The reaction Ga(HCOO)2* + F* → Ga vacancy + GaF(HCOO)2(g) at a top Ga atom (originally bonded to 3 F and 2 O) on fluorinated β-Ga2O3 (010) surface with an F coverage of 11.6 nm⁻² (1.37 nm^2 surface supercell) was studied in RPBE//r²SCAN+rVV10 (remark: not checked against measurements; the surface is metastable, as it has a lower form), where its desorption energy (E_des) of the etch product equals 2.39 eV.
Within rev-vdW-DF2//r²SCAN+rVV10, the reaction Co(Me2amd)* → Co(Me2amd)(g) (Me2amd = N,N'-dimethylacetamidinate) at the added Co atom (originally bonded to 3 Co) on Co(0001) + adatom (1.31 nm^2 surface supercell) (remark: not checked against measurements; a state may be metastable) is found to have a desorption energy (E_des) of the etch product of 4.29 eV.
Within RPBE//r²SCAN+rVV10, the reaction Hf(HCOO)3* + F* → Hf vacancy + HfF(HCOO)3(g) at a top Hf atom (originally bonded to 6 F) on glassy HfF4 (1.39 nm^2 surface supercell) (remark: not checked against measurements; one site of one small amorphous model) is found to have a desorption energy (E_des) of the etch product of 0.74 eV.
Within RPBE//r²SCAN+rVV10, the reaction Sn* + 4 F* → Sn vacancy + SnF4(g) at a top Sn atom (originally bonded to 6 F) on SnF4 (001) surface (1.65 nm^2 surface supercell) (remark: not checked against measurements) is found to have a desorption energy (E_des) of the etch product of 1.47 eV.
The reaction In(hfac)2* + F* → In vacancy + InF(hfac)2(g) at a top In atom (originally bonded to 3 O and 3 F) on surface-fluorinated bixbyite In2O3(111) (F coverage: 3.4 atoms/nm²) (1.78 nm^2 surface supercell) was studied in ωB97M-V//r²SCAN+rVV10 (remark: not checked against measurements; a state may be metastable), where its desorption energy (E_des) of the etch product equals 5.23 eV.
The reaction Hf(TMEDA)* + 4 Cl* → Hf vacancy + HfCl4(TMEDA)(g) (TMEDA = tetramethylethylenediamine) at a top Hf atom (originally bonded to 4 O and 3 Cl) on chlorinated monoclinic HfO2(-111) surface at a Cl coverage of 9.2 nm⁻² (1.31 nm^2 surface supercell) was studied in ωB97M-V//r²SCAN+rVV10 (remark: not checked against measurements; includes the strain of a crowded layer; may include a rearrangement of the surface), where its desorption energy (E_des) of the etch product equals 1.66 eV.
The reaction AlCl* + 2 F* → Al vacancy + AlF2Cl(g) at a top Al atom (originally bonded to 4 F and 2 O) on glassy AlOF (with surface reconstruction, 1.39 nm² surface cell) was studied in ωB97M-V//r²SCAN+rVV10 (remark: not checked against measurements; one site of one small amorphous model), where its desorption energy (E_des) of the etch product equals 5.43 eV.
Within HSE06-D3(BJ)//r²SCAN+rVV10, the reaction Co(HCOO)* + Cl* → Co vacancy + CoCl(HCOO)(g) at a top Co atom (originally bonded to 5 Cl) on CoCl2(10-14) (1.49 nm² cell) (remark: not checked against measurements) is found to have a desorption energy (E_des) of the etch product of 2.96 eV.
Within ωB97M-V//r²SCAN+rVV10, the reaction AlCl3(py)2* + 3 H* (on O) → Al vacancy holding 3 H + AlCl3(py)2(g) (py = pyridine) at a top Al atom (originally bonded to 3 O) on clean (0001)-oriented α-Al2O3 slab (1.37 nm^2 surface supercell) (remark: not checked against measurements; a state may be metastable; crowded by its periodic images) is found to have a desorption energy (E_des) of the etch product of 2.78 eV.
The reaction ScCl3* → Sc vacancy + ScCl3(g) at a top Sc atom (originally bonded to 5 F) on ScF3(100) at its fivefold site (1.62 nm² cell) was studied in rev-vdW-DF2//r²SCAN+rVV10 (remark: not checked against measurements; a state may be metastable; the vacancy's form may be peculiar to r2SCAN+rVV10), where its desorption energy (E_des) of the etch product equals 4.56 eV.
The reaction Zr(NH2)3* + F* → Zr vacancy + ZrF(NH2)3(g) at a top Zr atom (originally bonded to 6 F) on (100) surface of β-ZrF4 (1.54 nm^2 surface supercell) was studied in HSE06-D3(BJ)//r²SCAN+rVV10 (remark: not checked against measurements; a state may be metastable), where its desorption energy (E_des) of the etch product equals 4.19 eV.
The reaction Zr(NH3)2* + 4 F* → Zr vacancy + ZrF4(NH3)2(g) at a top Zr atom (originally bonded to 6 F) on (100) surface of β-ZrF4 (1.54 nm^2 surface supercell) was studied in ωB97M-V//r²SCAN+rVV10 (remark: not checked against measurements), where its desorption energy (E_des) of the etch product equals 4.31 eV.
The reaction Zn(acac)2* → Zn vacancy + Zn(acac)2(g) at a top Zn atom (originally bonded to 4 F and 1 O) on fluorinated wurtzite ZnO(10-10), with 11.9 F per nm² (1.34 nm² cell) was studied in RPBE//r²SCAN+rVV10 (remark: not checked against measurements; crowded by its periodic images; the surface is metastable, as it has a lower form), where its desorption energy (E_des) of the etch product equals -1.11 eV.
The reaction Mg(hfac)2* → Mg vacancy + Mg(hfac)2(g) at a top Mg atom (originally bonded to 5 Cl) on MgCl2 (10-14) surface (1.56 nm^2 surface supercell) was studied in RPBE//r²SCAN+rVV10 (remark: not checked against measurements), where its desorption energy (E_des) of the etch product equals -0.19 eV.
The reaction Al(CH3)3* → Al(CH3)3(g) at the added Al atom (originally bonded to 5 F) on (01-12) face of α-AlF3 after addition of one AlF3 formula unit (1.92 nm^2 surface supercell) was studied in rev-vdW-DF2//r²SCAN+rVV10 (remark: not checked against measurements; a state may be metastable), where its desorption energy (E_des) of the etch product equals 1.80 eV.
The reaction Ga(HCOO)* + 2 F* → Ga vacancy + GaF2(HCOO)(g) at a top Ga atom (originally bonded to 5 F) on GaF3(01-12) at its fivefold site (2.01 nm² cell) was studied in HSE06-D3(BJ)//r²SCAN+rVV10 (remark: not checked against measurements), where its desorption energy (E_des) of the etch product equals 4.85 eV.
The reaction Hf(hfac)2* + 2 F* → Hf vacancy + HfF2(hfac)2(g) at a top Hf atom (originally bonded to already come out onto the surface, 6.3 Å from its site, and has 6 F) on fluorinated monoclinic HfO2(-111) surface at a F coverage of 18.3 nm⁻² (with surface reconstruction, 1.31 nm² surface cell) was studied in RPBE//r²SCAN+rVV10 (remark: not checked against measurements; crowded by its periodic images; the surface has many rebuilt forms, and lower ones may exist; the surface is metastable, as it has a lower form), where its desorption energy (E_des) of the etch product equals 0.09 eV.
The reaction MgBr* + F* → Mg vacancy + MgFBr(g) at a top Mg atom (originally bonded to 5 F) on MgF2(110) (1.58 nm² cell) was studied in RPBE//r²SCAN+rVV10 (remark: not checked against measurements; a state may be metastable), where its desorption energy (E_des) of the etch product equals 2.83 eV.
Within HSE06-D3(BJ)//r²SCAN+rVV10, the reaction Ni(CH3CN)2* + 2 Cl* → Ni vacancy + NiCl2(CH3CN)2(g) at a top Ni atom (originally bonded to 5 Cl) on NiCl2 (10-14) surface (1.44 nm^2 surface supercell) (remark: not checked against measurements; another spin state is close in energy) is found to have a desorption energy (E_des) of the etch product of 2.40 eV.
The reaction InBr* + 2 F* → In vacancy + InF2Br(g) at a top In atom (originally bonded to 6 F) on InF3(01-12) (1.17 nm² cell) was studied in HSE06-D3(BJ)//r²SCAN+rVV10 (remark: not checked against measurements), where its desorption energy (E_des) of the etch product equals 4.55 eV.
The reaction Cu(en)* + 2 Cl* → Cu vacancy + CuCl2(en)(g) (en = ethylenediamine) at a top Cu atom (originally bonded to 4 Cl) on CuCl2(001) (1.67 nm² cell) was studied in HSE06-D3(BJ)//r²SCAN+rVV10 (remark: not checked against measurements; a lower magnetic state may exist; its electronic state is in doubt), where its desorption energy (E_des) of the etch product equals 2.68 eV.
The reaction La(NH3)* + 3 Cl* → La vacancy + LaCl3(NH3)(g) at a top La atom (originally bonded to 8 Cl) on LaCl3(10-10) (1.96 nm² cell) was studied in r²SCAN+rVV10 (remark: not checked against measurements), where its desorption energy (E_des) of the etch product equals 4.90 eV.
Within HSE06-D3(BJ)//r²SCAN+rVV10, the reaction Ca(acac)2* + 2 H* (on O) → Ca vacancy holding 2 H + Ca(acac)2(g) at a top Ca atom (originally bonded to 5 O) on CaO(100) at zero adsorbate coverage (1.37 nm^2 surface supercell) (remark: not checked against measurements) is found to have a desorption energy (E_des) of the etch product of 4.29 eV.
The reaction Ti(CH3)2* + 2 F* → Ti vacancy + TiF2(CH3)2(g) at a top Ti atom (originally bonded to 4 O and 2 F) on fluorinated anatase TiO2(101) carrying 10.3 F/nm² (1.16 nm^2 surface supercell) was studied in r²SCAN+rVV10 (remark: not checked against measurements; a state may be metastable), where its desorption energy (E_des) of the etch product equals 3.40 eV.